Computed values

| Formula | Symmetry | System | Functional | Remark | Result |
|---|---|---|---|---|---|
| shorted MIM capacitor with a wurtzite Al0.67Sc0.33N(0001) dielectric and Al(111) electrodes | - | 8 cation planes thick, ordered alloy with zigzag chains of the rarer cation, fcc Al strained to fit the film, abrupt single-domain model, polarized from bottom to top, with one N vacancy in the layer of cation plane 3 from the bottom, one per 55 Å², neutral cell | PBEsol with a finer k-mesh on r2SCAN+rVV10 geometries | not checked against measurements; an electrode reconstructed | formation energy of a vacancy with respect to N2 at 0 K, without correction 4.39 eV |
| amorphous InGaZnO4 | - | reaction In-O + NH3 → In-NH2 + H-O of one molecule with one In-O bond, at one 2.12 Å bond picked for a low transition state, with the attacked In bonded to 6 O, and the leaving O to 1 Zn and 2 In at angles of 116° and 138° to the bond | r2SCAN+rVV10 | this method missed its lab check on reaction energies; a learned potential made the glass; other bonds change too; the search is unsure in glasses with a metal | ΔEr with respect to the isolated gas molecule and the empty glass host (exothermic if < 0) 0.37 eV |
| hydrogen-terminated germanium (111) with one Ge-H bond per top-layer atom | - | etch step (*Ge)SiHCl2 → *GeH + SiCl2(g) (SiCl2 leaving), cell area 1.25 nm² | transition-state theory on r2SCAN+rVV10 | this method missed its lab check on barriers | log10 rate constant for passage through the transition state (s⁻¹, T = 25 °C) -21.8; log10 rate constant for passage through the transition state (s⁻¹, T = 250 °C) -6.8; log10 rate constant for passage through the transition state (s⁻¹, T = 600 °C) 1.2 |
| ZrO2:S in the polar Pca21 orthorhombic phase, 1.56% anion-site substitution | - | σ = 0, Zr32O63S cell, uniform +P → tetragonal → −P switching | r2SCAN+rVV10 | this method missed its lab check; probably an upper bound; real films switch at far lower fields | Ec (intrinsic, max. path slope, forward) 10.6 MV/cm; theoretical intrinsic coercivity from the steepest slope of the polarization-reversal path, backward 10.6 MV/cm |
| bare Ag(111) | - | reaction AlMe3 → AlMe2* + Me* (dissociative adsorption), 1.15 nm² cell | r2SCAN+rVV10 | this method missed its lab check on barriers | Ea (relative to the adsorbed state) 0.85 eV; relative energy of the transition state (zero = separated reactants) -0.06 eV; reverse barrier 0.00 eV; overall energy barrier (largest rise from any state to a later one) 0.85 eV |
| Si-O bond breaking by the H3PO4/H3O⁺ pair in the water-solvated Si(OSiH3)2(CH3)-OSiH3 cluster model of a low-dielectric-constant organosilicate | - | adduct-free direct pathway, 1 M etchant as a preformed complex, 3 added explicit waters | ωB97M-V/C-PCM//B3LYP-D4 | this method missed its lab check | Gibbs free energy of the reactant complex relative to the separated reactants at 25 °C 36.8 kJ mol⁻¹; Gibbs energy of activation Δ‡G at 25 °C referenced to the separated reactants (Si–O bond making and breaking, 2 hydrogen transfers) 90.4 kJ mol⁻¹; ΔG of the product complex vs. separated reactants (25 °C) 48.0 kJ mol⁻¹ |
| wurtzite ZnO | P63mc | Ag on Zn's site next to a vacancy of Zn, charge -2, spin 1/2, about Cs symmetry, nucleus: O with 2 Zn at 1.89 Å and 1 Ag at 1.97 Å, 1.97 Å from the atom with the most spin | r2SCAN on HSE06 geometries | - | spin-up minus spin-down electron count in the atom's Voronoi cell 0.246 electrons |
| interstitial-type H defect near the boundary of non-crystalline Al2O3 on non-crystalline Si3N4 | - | 2.3 Å inside a-Si3N4 from interface 2, coordinated by 1 N (q = +1) or by 1 Al and 1 Si (q = -1) | HSE06 | one site in one model; the H stays a proton, with its electrons on the stack's own atoms | total spin moment in charge state 0 1 Bohr magnetons; nearest-neighbour distance of the H atom (H–N), q = 0 1.052 Å; atomic charge of H in the intrinsic atomic orbital basis, charge state 0 0.26 e; maximum on-site spin moment from Hirshfeld partitioning, on Si, charge state 0 0.36 Bohr magnetons |
| free-standing (001) slab of antipolar orthorhombic (Pbca) ZrO2 with 6 cation layers | - | Miller indices referred to a 10.1 × 5.3 × 5.1 Å cell, clean surfaces, 2 Al substituting for Zr and 1 O vacancy per 53 Å² cell, dopants in the central layers | r2SCAN+rVV10 | not checked against measurements; the doped film is only metastable; includes a rearrangement of a face | energy to dissolve Al from α-alumina, with the displaced host cations forming monoclinic ZrO2 1.364 eV per Al; absolute change in vacuum-level offset upon doping 0.34 eV |
| the reaction N2H4* → NH2NH* + H* on Rh(211) precovered with 2.8 CH2CHCH2 per nm² | - | 1.07 nm² cell | r2SCAN+rVV10//rev-vdW-DF2 | the same calculation in rev-vdW-DF2 missed its lab check on clean surfaces' barriers; the layer rearranges into a higher form than its reference, and a lower one may exist; the slab's lower magnetic state isn't used | reverse activation energy relative to the separately adsorbed products 1.06 eV |
| amorphous In-Ga-O with In:Ga = 3:1 | - | In atom (bonded to 5 O; 3.45 Å from the defect) (the lower in coupling of 2 such) at an O vacancy with one H 3.7 Å away (charge -1; as H on metal; the missing O was bonded to 2 In and 1 Ga; the metals nearest to the vacant site are In at 2.0 Å, In at 2.0 Å, In at 3.4 Å, In at 3.4 Å and In at 3.5 Å) | HSE06 on r2SCAN geometries | such values missed their lab check, which had only other elements; a learned potential made the glass; metals trap two of the electrons, and in HSE06 such forms are almost never as stable as charge +1; the sign means little, as η is near 1 | quadrupole coupling constant C_Q of ¹¹⁵In -199 MHz |
| pristine Si(001)(2×1) | - | band of the scissor of GeH2 bonded to Ge (mixed with the scissor of GeH2 bonded to two Ge; one mode per cell) at the reacting site after the step Ge2H6(g) → Ge2H5* + H* (at the two atoms of one dimer (bare Ge and bare Ge)), 2.4 nm² surface cell | rev-vdW-DF2 | not checked against measurements; the product may have lower forms | infrared intensity per cell for polarization perpendicular to the surface 0.0 km/mol |
| ditantalum nitride (Ta2N) | #164 | freestanding 1.96-nm-thick (0001)-oriented thin film, 12 atomic layers thick, Ta surface and N subsurface layers 1.26 Å apart on each side before relaxation, [11-20] transport at 300 K, resolved by projection onto atom-centered spheres | r²SCAN | - | ballistic conductance projected onto layer 1 from the top (Ta), normalised to the total 11.4 %; ballistic conductance projected onto layer 2 from the top (N), normalised to the total 2.0 %; ballistic conductance projected onto layer 3 from the top (Ta), normalised to the total 11.4 %; ballistic conductance projected onto layer 4 from the top (Ta), normalised to the total 9.6 %; ballistic conductance projected onto layer 5 from the top (N), normalised to the total 1.7 %; ballistic conductance projected onto layer 6 from the top (Ta), normalised to the total 13.8 % |
| amorphous In-Ga-O with In:Ga = 1:5 | - | Ga atom (with a share of the trapped electrons; neighbours O at 1.91, 1.99 and 2.03 Å; H at 1.72 Å; nearest metal In at 2.75 Å; 1.72 Å from the defect) at an O vacancy holding one H (charge -1; as H on metal; the missing O was bonded to 1 In and 2 Ga; nearest metals In at 1.9 Å, Ga at 2.0 Å, Ga at 2.8 Å, Ga at 3.5 Å and Ga at 3.6 Å) | LAK ΔSCF on r2SCAN geometries | not checked against measurements; a learned potential made the glass; it may ionize in a larger cell; metals trap two of the electrons, and in HSE06 such forms are almost never as stable as charge +1; without the cell's charged background, about 0.2 eV higher per unit of positive charge | ΔBE(Ga 2p) relative to the Ga mean in the defect-free film -0.72 eV |
| the reaction AlH(N(CH3)2)2* → Al(N(CH3)2)2* + H* on Al-terminated NiAl(100) | - | - | optB88-vdW//rev-vdW-DF2 | the same calculation in rev-vdW-DF2 missed its lab check | forward activation barrier from the adsorbed reactant 0.60 eV; transition-state energy relative to the gas-phase reactant -2.93 eV |
| hydroxyl-terminated α-Al2O3(0001) (15.3 μ-OH/nm²) | - | band of the O-H stretch of weakly hydrogen-bonded OH bonded to two Al (the higher in wavenumber of 2 such; one mode per cell) at the reacting site before the step O-SiMe3* + ZnEt2 → O-ZnEt* + SiMe3Et (earlier: SiMe3(NMe2) binds at O-H and loses NMe2 as HNMe2), 1.4 nm² surface cell | PBEsol | such values missed their lab check in r2SCAN+rVV10 | harmonic normal-mode frequency 3744 cm-1 |
| wurtzite AlN | P63mc | Ca on Al's site next to Ga on Al's site, charge +1, spin 1, about C1 symmetry, nucleus: Al with 4 N at 1.85 to 1.91 Å, 3.93 Å from the atom with the most spin | PBEsol on HSE06 geometries | the isotropic part lacks core polarization | ²⁷Al Fermi contact coupling A_iso -9.56 MHz; axial part b of the aluminum-27 hyperfine interaction (A∥ = A_iso + 2b) 0.21 MHz |
| the gas-phase protolysis Ni(acac)2 + HCOOH → Ni(HCOO)(acac) + Hacac | - | Hacac: acetylacetone (enol), acac: acetylacetonate | transition-state theory with Eckart tunneling on ωB97M-V//ωB97X-D3(BJ) (ωB97X-V for some structures) | this method missed its lab check on rates; a ground state's spin is unsure; overstated, as the saddle lies below the reactants; another path may be far faster | log10 k at 100 °C (high-pressure limit, k in cm³ molecule⁻¹ s⁻¹) -14.9; log10 k at 200 °C (high-pressure limit, k in cm³ molecule⁻¹ s⁻¹) -14.9; log10 k at 300 °C (high-pressure limit, k in cm³ molecule⁻¹ s⁻¹) -14.9; log10 k at 400 °C (high-pressure limit, k in cm³ molecule⁻¹ s⁻¹) -14.9 |
| amorphous 2:3:1 indium-gallium-zinc oxide | - | O atom (neighbours Ga at 1.85 Å (which has 4 O), Zn at 2.02 Å (4 O), Ga at 2.15 Å (6 O), In at 2.17 Å (5 O); 3.77 Å from the defect) at an O vacancy (charge +2; the missing O was bonded to 1 In, 2 Ga and 1 Zn; nearest metals In at 2.0 Å, Ga at 2.0 Å, Zn at 2.2 Å, Ga at 2.4 Å and Ga at 3.4 Å) | LAK on r2SCAN geometries | such values missed their lab check; a learned potential made the glass; includes a lasting rearrangement of the glass | oxygen-17 quadrupolar coupling C_Q -2.06 MHz; electric field gradient asymmetry parameter 0.26 |
| amorphous In-Zn-O with In:Zn = 2:1 | - | O atom (bonded to 1 In and 3 Zn at 1.93 to 2.35 Å), no defects, quench #7 | r2SCAN with semicore states | such values missed their lab check; a learned potential made the glass | oxygen-17 quadrupolar coupling C_Q 0.53 MHz |
| complex of one oxygen vacancy and 2 hydrogen atoms near the a-HfO2/a-SiO2 interface | - | 0.8 Å into the a-SiO2 from interface 1 | HSE06 | one site in one model; a nearby site is lower; a lower state of another sort isn't counted; not checked against measurements | Eb relative to 2 free H atoms (positive if bound), at fixed charge q = +2 6.12 eV |
| V_O near an interface of HfO2/SiO2/Si(001) | - | 4.6 Å into the amorphous HfO2 from interface 3, the second interface of SiO2 with HfO2, at a site bonded to 3 Hf, Fermi level at the VBM of Si, against O2 molecules | HISS | one site in one model; includes a wider rearrangement of the stack; not converged with the cell's size; a lower structure may be missing; not checked against measurements | formation energy, charge state +2 4.92 eV |
| gas-phase oxidative addition Rh(EtCp) + CH3CH2I → Rh(C2H5)(EtCp)I | - | - | PW6B95-D3(BJ)//ωB97X-D3(BJ) | the same calculation in ωB97M-V missed its lab check on transition metals' reaction enthalpies | ΔrH(298 K) -264.9 kJ mol⁻¹ |
| the gas-phase oxidative addition MoI4 + H2 → MoH2I4 | - | - | r2SCAN-D4//ωB97X-D3(BJ) | the same calculation in ωB97M-V missed its lab check on activation energies; the saddle lies below the product | enthalpy of activation at 298 K (singlet pathway, from separated reactants) 99.0 kJ mol⁻¹ |